| compound | case | method | remark | mean static electronic polarizability volume α′ [Å^3] |
|---|---|---|---|---|
| gaseous Ph | name: phenyl radical | ωB97M-V without VV10//ωB97X-D3(BJ) | not checked against measurements | 10.0 |
| gaseous MgI | name: magnesium monoiodide | ωB97M-V without VV10//ωB97X-D3(BJ) | not checked against measurements | 12.6 |